PBEsol predicts that Ti4SiN2 in Cmcm has a N(E) within ~0.4 eV of EF of 0.504 states/eV per atom. PBEsol predicts that Al7Cu2Ni3Pt2 in Amm2 has a N(E) within ~0.4 eV of EF of 0.270 states/eV per atom. HISS predicts that a neutral Ti-on-Mo antisite (site 2 of 3) in Mo3Te8Ti in Pmm2 (periodic cell with 24 atoms) has a N(E) within ~0.4 eV of EF of 0.434 states/eV per atom. r2SCAN gives AgAu12Pt3 in P4/mmm a N(E) within ~0.4 eV of EF of 0.326 states/eV per atom. HSE06 gives Co3NiSe8 in C2/m a N(E) within ~0.4 eV of EF of 0.323 states/eV per atom. r2SCAN gives a neutral Ag monovacancy in AgAl3Ta2 in P63/mmc (periodic cell with 36 atoms) a N(E) within ~0.4 eV of EF of 0.271 states/eV per atom. PBEsol predicts that a neutral Mg-on-Ag antisite in Ag4BaMg2 in I4/mmm (periodic cell with 28 atoms) has a N(E) within ~0.4 eV of EF of 0.400 states/eV per atom. r2SCAN predicts that a neutral Au vacancy (7-fold site) in SrAu3In3 in Pmmn (28-atom cell) (remark: doubtful) has a N(E) within ~0.4 eV of EF of 0.388 states/eV per atom. rVV10 predicts that a neutral Se-on-Ta antisite (site 2 of 2) in SSe7Ta2W2 in P3m1 (periodic cell with 36 atoms) has a N(E) within ~0.4 eV of EF of 0.280 states/eV per atom. PBEsol gives As5Hf2PY4 in Cm a N(E) within ~0.4 eV of EF of 0.284 states/eV per atom. PBEsol predicts that substitutional Ge on the Si site in Al2CaSi2 in P63/mmc (site fraction 1/12) has a N(E) within ~0.4 eV of EF of 0.214 states/eV per atom. MVS predicts that BiC2Sc4Zn in P-6m2 has a N(E) within ~0.4 eV of EF of 0.475 states/eV per atom. r2SCAN predicts that CaIn2Ir2 in Fmmm has a N(E) within ~0.4 eV of EF of 0.458 states/eV per atom. r2SCAN predicts that Mo4NiW in P-1 has a N(E) within ~0.4 eV of EF of 0.983 states/eV per atom, a Hill-averaged shear modulus GH of 91.24 GPa, a Hill Young's modulus EH of 245.3 GPa, a VRH Poisson's ratio of 0.344, a speed of sound (longitudinal, polycrystalline) of 5.760 km s⁻¹ and an isotropic aggregate VS of 2.808 km s⁻¹. HSE12s gives Ce4CuIn2Pt3 in Amm2 (remark: doubtful: the average over energy may be far from the value at the Fermi level itself, and can even change the other way) a N(E) within ~0.4 eV of EF of 0.951 states/eV per atom. MS-PBEl predicts that MgPd9Ta2 in P4/mmm has a N(E) within ~0.4 eV of EF of 0.406 states/eV per atom. N12 predicts that a neutral Mg-on-In antisite (site 2 of 2) in MgIn2VO6 in R3 (40-atom cell) has a N(E) within ~0.4 eV of EF of 0.269 states/eV per atom, a spin polarisation of the electronic states near the Fermi level of 76.18 %, a M_tot per cell of 2.998 Bohr magnetons and a highest spin magnetic moment among all atomic sites of 0.853 Bohr magnetons. r2SCAN gives a neutral Sn-on-Ag antisite (site 1 of 2) in Ag2SbSn in P21/m (periodic cell with 32 atoms) a N(E) within ~0.4 eV of EF of 0.369 states/eV per atom. LAK gives Zr substituting for Hf (15-fold site) in Hf5Si3 in P63/mcm (10% Zr) a N(E) within ~0.4 eV of EF of 0.448 states/eV per atom. optPBE-vdW predicts that a neutral Mg-on-Sn antisite in Mg3Ir2RhSn3 in P-62m (27-atom cell) has a N(E) within ~0.4 eV of EF of 0.482 states/eV per atom. PBEsol predicts that a neutral Au-on-Ag antisite in AgAu4Pt in Cmmm (periodic cell with 36 atoms) has a N(E) within ~0.4 eV of EF of 0.311 states/eV per atom. r2SCAN predicts that Cr substituting for Mn in MnRh2Al in Fm-3m (1 in 8) has a N(E) within ~0.4 eV of EF of 0.458 states/eV per atom, a spin polarisation of the electronic states near the Fermi level of 59.02 %, a M_tot per cell of 32.89 Bohr magnetons and a highest spin magnetic moment among all atomic sites of 3.873 Bohr magnetons. r2SCAN gives a neutral Zr-on-Si antisite (site 4 of 4) in C8NbSi4Zr3 in Pm (periodic cell with 32 atoms) (remark: doubtful: the average over energy may be far from the value at the Fermi level itself, and can even change the other way) a N(E) within ~0.4 eV of EF of 0.201 states/eV per atom. r2SCAN predicts that a neutral Co monovacancy (site 1 of 5) in Co14FeGe in P4/mmm (periodic cell with 32 atoms) has a N(E) within ~0.4 eV of EF of 0.802 states/eV per atom, a spin polarisation of the electronic states near the Fermi level of -65.53 %, a M_tot per cell of 54.12 Bohr magnetons and a highest spin magnetic moment among all atomic sites of 2.992 Bohr magnetons. HSE06 predicts that a neutral N-on-C antisite (site 1 of 2) in C2HfN2Ti7 in Pmm2 (periodic cell with 36 atoms) has a N(E) within ~0.4 eV of EF of 0.392 states/eV per atom. PBEsol predicts that substitutional Ti on the Cr site in CrIr3 in Pm-3m (site fraction 1/8) has a N(E) within ~0.4 eV of EF of 0.756 states/eV per atom, a spin polarisation of the electronic states near the Fermi level of 33.97 %, a M_tot per cell of 7.693 Bohr magnetons and a highest spin magnetic moment among all atomic sites of 1.663 Bohr magnetons. PBEsol predicts that a neutral N interstitial in HfPd9Bi2 in P4/mmm (24-atom cell) has a N(E) within ~0.4 eV of EF of 0.479 states/eV per atom. TM gives LaIrIn4 in Pmma (remark: doubtful: the average over energy may be far from the value at the Fermi level itself, and can even change the other way) a N(E) within ~0.4 eV of EF of 0.422 states/eV per atom. PBEsol+SOC predicts that Hf3Si2 in P4/mbm has a N(E) within ~0.4 eV of EF of 0.661 states/eV per atom. r²SCAN+SOC predicts that substitutional Al on the Ga site in GaHf2Mn3 in P63/mmc (site fraction 1/6) has a N(E) within ~0.4 eV of EF of 0.845 states/eV per atom. r2SCAN gives substitutional Se on the P site in AsMoP in C2/m (site fraction 1/12) a N(E) within ~0.4 eV of EF of 0.305 states/eV per atom. HISS gives a neutral Sr vacancy in Sr2ZnGa4Al3 in P-4m2 (30-atom cell) a N(E) within ~0.4 eV of EF of 0.261 states/eV per atom.